| compound | case | method | remark | result |
|---|---|---|---|---|
| near-interface oxygen vacancy in the HfO2/Ga-terminated GaAs(001) stack | 2.3 Å into the amorphous HfO2 from interface 2, the lower cation-terminated (001) face of GaAs against HfO2, at a site bonded to 3 Hf | HSE06 | one site in one model; one charge is only metastable; the defect moves or rebonds away from this site; not converged with the cell's size; a charge may be bound only by the small cell; a lower structure may be missing; this method missed its lab check; includes rebonding | defect level above the GaAs VBM for a change of charge from +1 to +2 with atoms frozen in the initial-state geometry 1.09 eV; E_rel (q: +1 → +2, after the vertical transition) 1.44 eV; ΔQ between the relaxed geometries of charge states +2 and +1 5.9 amu^½ Å |
| As_Ga close to the Al2O3–GaAs(001) interface, GaAs As-terminated | 8.1 Å into the GaAs from interface 2, the lower As-terminated (001) face of GaAs against Al2O3, at a site bonded to 4 As | HSE06 | one site in one model; this method missed its lab check | defect level above the GaAs VBM for a change of charge from +2 to +1 with atoms frozen in the initial-state geometry 0.51 eV; E_rel (q: +2 → +1, after the vertical transition) 0.18 eV; defect level above the GaAs VBM for a change of charge from +1 to +2 with atoms frozen in the initial-state geometry 0.16 eV; E_rel (q: +1 → +2, after the vertical transition) 0.18 eV; ΔQ between the relaxed geometries of charge states +2 and +1 2.2 amu^½ Å |